Computed values

the product complex of the gas-phase ligand exchange RuOF4 + Al(C2H5)3 → RuO(C2H5)F3 + Al(C2H5)2F (singlet) was studied in PBE0-D3(BJ)//ωB97X-D3(BJ) (remark: not checked against measurements), where its H − H(separated reactants) at 298 K equals -342.7 kJ mol⁻¹.

Within DD-PBE0 on HSE06 geometries, the point defect Au(Ge) in rutile germanium dioxide (space group P42/mnm, tetragonal) (charge 0, spin 1/2, about C2h symmetry, nucleus: Au with 6 O at 1.96 to 2.10 Å, part of the defect and with the most spin) (remark: transition-metal guests' couplings missed their lab check; the orbital term is left out, and may be large) is found to have an A_iso(¹⁹⁷Au) of -120 MHz and a gold-197 anisotropic hf parameter b (A∥ = a + 2b) of 19.9 MHz.

Within LAK on r2SCAN geometries, a Ga atom (bonded to 5 O; 2.52 Å from the defect) at an O vacancy (charge +2; the missing O was bonded to 2 Ga and 1 Zn; nearest metals Zn at 2.4 Å, Ga at 2.5 Å, Ga at 2.8 Å, Ga at 2.9 Å and Zn at 3.3 Å) in amorphous ternary oxide containing gallium and zinc in a mole ratio of 2 to 1 (remark: such values missed their lab check; a learned potential made the glass) is found to have a nuclear quadrupole coupling constant C_Q of ⁷¹Ga of 24.5 MHz.

Within harmonic transition-state theory on rev-vdW-DF2, the reaction CoH(PF3)4* → CoH(PF3)3* + PF3* on Co/Si-terminated CoSi(100) precovered with 2.6 N(CH3)2 per nm² (surface cell area 1.56 nm²) (remark: this method missed its lab check on clean surfaces' barriers; it may split as it lands; only an estimate, as no saddle converged; may be too fast, as any rise to the separated fragments isn't counted) is found to have a log10 of the forward rate coefficient in s⁻¹ at 200 °C of 1.6, a log10 of the forward rate coefficient in s⁻¹ at 300 °C of 3.3 and a log10 of the forward rate coefficient in s⁻¹ at 400 °C of 4.5.

Within rev-vdW-DF2//r2SCAN+rVV10, the etch step (*O)3SiF + CF3(g) → (*O)2SiF(CF3) + *O• (CF3• breaking the Si-O back bond, from the Si side) on (101) surface of α-cristobalite SiO2 with 4.9 fluorine atoms per square nanometer (1.63 nm² surface cell) (remark: not checked against measurements) is found to have a binding energy of the reactant to the surface (negative if bound) of -0.15 eV and an E_rxn (product minus isolated reactants) of 2.12 eV.

An O atom (of a hydroxyl; neighbours In at 2.27 Å (which has 5 O), In at 2.30 Å (4 O), In at 2.31 Å (5 O); H at 0.985 Å; 0.99 Å from the defect) at an O vacancy holding two H (charge +2; as one H on metal and a hydroxyl; the missing O was bonded to 3 In; nearest metals In at 2.2 Å, In at 2.3 Å, In at 2.4 Å, In at 3.2 Å and In at 3.2 Å) in amorphous In2O3 was studied in HSE06 on r2SCAN geometries (remark: such values missed their lab check; a learned potential made the glass), where its C_Q(¹⁷O) equals -5.23 MHz and its EFG asymmetry parameter η equals 0.30.

Within r2SCAN on r2SCAN+rVV10 geometries, a surface Al atom (bonded to F and 4 O, and to O of the adsorbate; 1.8 Å below the adsorbate-free surface's top heavy atom) beside intact adsorbed W(CO)6 on amorphous Al2O3 with 7.2 F atoms/nm² (0.90 nm⁻² coverage) (remark: one small patch, and a learned potential made the glass; the surface is metastable, as it has a lower form) is found to have a Bader charge on Al in the ground state of 2.53 e and an atoms-in-molecules (AIM) charge on Al with the core vacancy present and its charge counted of 3.00 e.

Zr(NMe2)4 adsorbed on Si(100)-(2×1), with one NH2 and one H on each dimer, and every NH2 on the same side of the row (non-dissociative adsorption, θ = 0.85 nm⁻²) was studied in RPBE-D3//r2SCAN+rVV10 (remark: not checked against measurements), where its adsorption energy E_ads (negative = exothermic) equals -0.92 eV.

The point defect F(As) in cubic gallium arsenide (total magnetization (μB): 1 for q = +1, 0 for q = 0) was studied in DD-r2SCAN (remark: one charge is never the lowest (negative U); it has rearranged away from the named sites), where its (0/1+) level relative to the valence band maximum equals 0.33 eV and its (0/1+) level's depth below the conduction band minimum equals 1.02 eV.

a Si dangling bond (backed by two N and one O) with added H near the interface of Si2N2O on Si(001) (3.4 Å into the amorphous Si2N2O from interface 2) was studied in DFT-HSE06 (remark: one site in one model; a lower structure may be missing; a form with H as a separate proton is probably lower; not checked against measurements), where its H binding energy at fixed charge state q = 0 (free-atom reference, positive = bound) equals 3.69 eV and its hydrogen binding energy referenced to the free atom for a Fermi level at the silicon valence band edge (positive when bound) equals 1.91 eV.

A Ga atom (bonded to 4 O at 1.82 to 1.84 Å) in amorphous ternary oxide containing indium and gallium in a mole ratio of 1 to 5 (quenched structure 6, no defects) was studied in LAK on r2SCAN geometries (remark: such values missed their lab check; a learned potential made the glass), where its nuclear quadrupole coupling constant C_Q of ⁷¹Ga equals -10.5 MHz.

Ni randomly substituted for Rh in rhodium aluminide (space group Pm-3m, cubic) (2.8 defects per 100 lattice sites, i.e. 6% of the Rh sublattice) was studied in LDA on PBEsol geometries, where its density of states at the Fermi level equals 0.36 states/(eV atom).

Within LAK on r2SCAN geometries, an In atom (bonded to 6 O at 2.13 to 2.30 Å) in amorphous ternary oxide containing indium and zinc in a mole ratio of 2 to 1 (quenched structure 5, no defects) (remark: such values missed their lab check, which had only other elements; a learned potential made the glass) is found to have a ¹¹⁵In quadrupolar coupling constant C_Q of -109 MHz.

An ordered monolayer of the amine C8H19N (R-NH2 → RNH2*, R = octyl) on uncoated ZrN(100) substrate (3.18 × 10¹⁴ molecules/cm², 1 per cell) was studied in rev-vdW-DF2 (remark: this kind of calculation missed its lab check; such changes were mostly too negative; its size may be too small, as electrons can leak through the layer), where its work function difference (coated minus uncoated) equals -1.03 eV.

a near-interfacial C atom occupying one Si site in a stack of SiO2 on the polar planes of 4H-SiC (interface 2 between 4H-SiC (C face, (000-1)) and amorphous SiO2, 1.3 Å into the SiO2, 4 O nearest neighbours) was studied in DFT-r2SCAN (remark: one site in one model; a metastable level in HSE06; includes a wider rearrangement of the stack; involves a charge that breaks a bond of the interface's own; the same calculation in HSE06 missed its lab check), where its thermodynamic transition level ε(-1/-2) relative to the 4H-SiC valence band maximum equals 2.01 eV.

Within optB88-vdW//rev-vdW-DF2, the cleavage reaction N2H4(a) → 2 NH2(a) on the CH2CHCHCH2-covered Mo(110) facet (1.8 CH2CHCHCH2 per square nanometre) (surface cell area 1.12 nm²) (remark: the same calculation in rev-vdW-DF2 missed its lab check on clean surfaces' barriers; the layer has a lower arrangement that the search missed; any barrier to entering the layer is left out) is found to have an ETS relative to the gas-phase reactant of -1.20 eV.